DFT results

formula & system & functional & remark & result \\
\hline
gaseous MoCl5(thf) & name: pentachloro(tetrahydrofuran)molybdenum & ωB97X-D3(BJ) & - & θ_max(Cl–Mo–O) 180 degrees \\
hydroxylated α-Al2O3(0001), with 15.3 bridging OH per nm² & reaction O-H* + In(acac)3 → O-In(acac)2* + Hacac (first ligand exchange), 1.37 nm² cell & r2SCAN+rVV10 & this method missed its lab check on barriers; a higher saddle may lie on the way; crowded by its periodic images & barrier height ΔE‡ referenced to the adsorbed reactant state 1.32 eV; saddle-point energy relative to the reactant asymptote -0.61 eV; ΔE‡_rev (adsorbed products → TS) 0.28 eV \\